Simulation summary

| Compound | Space group | System | Theory | Remark | Result |
|---|---|---|---|---|---|
| Co₂Al₅ | #194 | -1.5% (0001) biaxial strain | EAM (force field) | - | energy relative to the unstrained cell 1.399 meV/atom; mean in-plane stress, positive in tension -1.159 GPa |
| P2S5 | Fdd2 | - | DFT-HSE06 | - | theoretical band gap 2.51 eV |
| cubic perovskite CsCdF3 | Pm-3m | -1.6% biaxial strain in the (001) plane | DFT-PBE | - | mean electron effective mass 0.41 electron masses |
| In2BrI | Cm | +2% biaxial strain in the (001) plane | DFT (LDA) | doubtful: the k-points may have missed a band edge, or a crossing of bands | mean electron effective mass 0.19 electron masses |